Computed values

At the HSE06 on r²SCAN geometries level, a Ga atom (bonded to 4 O; 2.80 Å from the defect) at an O vacancy holding two H (charge 0; as two H on metals; the missing O was bonded to 2 Ga and 1 Zn; nearest metals Ga at 2.0 Å, Zn at 2.0 Å, Ga at 2.3 Å, Ga at 3.2 Å and Ga at 3.2 Å) in amorphous Ga-Zn oxide (Ga:Zn = 2:1) (remark: such values missed their lab check; a learned potential made the glass) shows a quadrupole coupling C_Q of ⁷¹Ga of -20.1 MHz.
At the HSE06 on r²SCAN geometries level, a Ga atom (bonded to 4 O; 3.56 Å from the defect) at an O vacancy holding two H (charge 0; as two H on metals; the missing O was bonded to 2 In and 2 Ga; nearest metals Ga at 1.8 Å, In at 2.3 Å, Ga at 2.5 Å, In at 2.6 Å and Ga at 3.5 Å) in amorphous In-Ga-O with In:Ga = 3:1 (remark: such values missed their lab check; a learned potential made the glass) shows a quadrupole coupling C_Q of ⁷¹Ga of 23.9 MHz.
According to r2SCAN, a Ga atom (bonded to 5 O; 3.96 Å from the defect) (the lower in coupling of 2 such) at an O vacancy (charge +2; the missing O was bonded to 4 In; nearest metals In at 2.2 Å, In at 2.4 Å, In at 2.6 Å, In at 2.7 Å and In at 3.5 Å) in amorphous In-Ga-O with In:Ga = 2:1 (remark: such values missed their lab check; a learned potential made the glass) has a quadrupole coupling C_Q of ⁷¹Ga of -27.8 MHz and a field-gradient asymmetry η of 0.21.
At the LAK on r²SCAN geometries level, a Ga atom (bonded to 4 O; 3.33 Å from the defect) at an O vacancy holding one H (charge -1; as H on metal; the missing O was bonded to 1 In and 2 Ga; nearest metals Ga at 1.9 Å, In at 2.0 Å, Ga at 2.5 Å, Zn at 2.7 Å and In at 3.1 Å) in a-In–Ga–Zn–O with cation ratio In:Ga:Zn = 1:2:1 (remark: such values missed their lab check; a learned potential made the glass; metals trap two of the electrons, and in HSE06 such forms are almost never as stable as charge +1; includes a lasting rearrangement of the glass) shows a quadrupole coupling C_Q of ⁷¹Ga of 18.2 MHz.
At the r2SCAN level, a Ga atom (bonded to 4 O; 3.65 Å from the defect) at interstitial H (charge -1; as H on metal; nearest metals Ga at 1.7 Å, In at 1.8 Å, Zn at 3.0 Å, In at 3.0 Å and Zn at 3.1 Å) in a-In–Ga–Zn–O with cation ratio In:Ga:Zn = 2:1:2 (remark: such values missed their lab check; a learned potential made the glass; usually not the lowest form at this charge; includes a lasting rearrangement of the glass) shows a quadrupole coupling C_Q of ⁷¹Ga of -4.7 MHz and a field-gradient asymmetry η of 0.62.
At the LAK on r²SCAN geometries level, a Ga atom (bonded to 5 O; to 4 O without the defect; 2.71 Å from the defect) at an O vacancy holding two H (charge +2; as one H on metal and a hydroxyl; the missing O was bonded to 3 Ga; nearest metals Ga at 1.8 Å, Ga at 2.3 Å, Ga at 2.7 Å, Ga at 3.0 Å and Ga at 3.0 Å) in amorphous In-Ga-O with In:Ga = 1:2 (remark: such values missed their lab check; a learned potential made the glass) shows a quadrupole coupling C_Q of ⁷¹Ga of 19.7 MHz.
At the r2SCAN level, a Ga atom (bonded to 5 O; 3.66 Å from the defect) at interstitial H (charge -1; as H on metal; nearest metals Ga at 1.5 Å, Ga at 3.0 Å, Ga at 3.0 Å, Ga at 3.2 Å and Ga at 3.3 Å) in amorphous In-Ga-O with In:Ga = 1:5 (remark: such values missed their lab check; a learned potential made the glass; usually not the lowest form at this charge) shows a quadrupole coupling C_Q of ⁷¹Ga of 16.2 MHz and a field-gradient asymmetry η of 0.21.
At the LAK on r²SCAN geometries level, a Ga atom (bonded to 4 O; 2.55 Å from the defect) at an O vacancy holding one H (charge +1; as H on metal; the missing O was bonded to 3 Ga; nearest metals Ga at 1.7 Å, Ga at 2.7 Å, Ga at 2.8 Å, Ga at 3.1 Å and Ga at 3.4 Å) in amorphous Ga-Zn oxide (Ga:Zn = 5:1) (remark: such values missed their lab check; a learned potential made the glass; the sign means little, as η is near 1) shows a quadrupole coupling C_Q of ⁷¹Ga of -19.8 MHz.